Q: What does r²SCAN give for a neutral Ge vacancy defect in A15 Cr₃Ge (Ge-rich) (remark: ends as Cr on Ge's site beside a vacancy of Cr)?
A: The unrelaxed formation energy is 3.11 eV and the change of net moment is 0.2 μB.

Task: estimate the HSE result for N replacing O in LaV₃O₉ [P2₁/m] (site 4f at 0.39 0.59 0.56) (remark: further charges may be stable).
Answer: transition level above valence band (+3/+2) 1.64 eV, transition level below conduction band (+3/+2) 2.56 eV, transition level above valence band (+2/+1) 1.72 eV, transition level below conduction band (+2/+1) 2.48 eV, transition level above valence band (+1/-1) 2.12 eV and transition level below conduction band (+1/-1) 2.08 eV

Q: What does CCSD(T) embedded in RPA+ give for a neutral O vacancy defect in BaO (rock-salt, q = 0) (remark: HSE06's own value at that k-point differs by 0.33 eV from that with the cell's usual sampling, so the defect's levels disperse or its state differs; this method missed its lab check)?
A: The formation energy (against half a free O2 molecule) is 6.62 eV.

Task: estimate the r2SCAN+rVV10 with HSE06 band edges result for Sn replacing Bi in rhombohedral BiI₃ [R3̄] (in equilibrium with the phases into which the crystal would decompose).
Answer: formation energy with Fermi level in mid gap 0.45 eV

Task: estimate the r2SCAN with HSE06 band edges result for Gd on Cd's site in Cd3BeS4 [P-43m] (remark: 4f levels left out).
Answer: transition level above valence band (+1/0) 2.72 eV and transition level below conduction band (+1/0) 0.04 eV

Task: estimate the r²SCAN result for the (130) surface of Sc2TaRu3 [Cmmm] (ending in half a plane of Ru over Sc2Ta).
Answer: surface energy 2.48 J/m²

Q: What does r2SCAN+rVV10 give for the (100) surface of Sn2GeF8 [C2/m] (ending in Sn over 3 F)?
A: The surface energy is 0.24 J/m².

Q: What does r2SCAN+rVV10 with HSE06 band edges give for a Bi vacancy defect in orthorhombic Bi₂Se₃ [Pnma] (site 4c at 0.01 0.25 0.17)?
A: The transition level above valence band (+3/+1) is 0.41 eV, the transition level below conduction band (+3/+1) is 1.12 eV, the transition level above valence band (+1/-3) is 0.75 eV and the transition level below conduction band (+1/-3) is 0.78 eV.

Task: estimate the r²SCAN result for a (101)-oriented La₂Ir₃Sb₄ surface [Pnma] (terminated by La over La and Sb).
Answer: work function 2.67 eV

Task: estimate the r²SCAN result for the (110) surface of LuNi4Cd [F-43m] (ending in LuNi2Cd over 2 Ni).
Answer: work function 3.84 eV

Task: estimate the HSE result for Mg replacing Ga in AgGaTe₂ [I4̄2d].
Answer: transition level above valence band (0/-1) 0.03 eV and transition level below conduction band (0/-1) 1.24 eV

Q: What does r²SCAN give for a (001)-oriented Pr₃SbO₇ surface [Cmcm] (terminated by Pr₂O₃ over 2 O, from the bulk band edges) (remark: 4f levels left out)?
A: The ionization potential is 4.46 eV.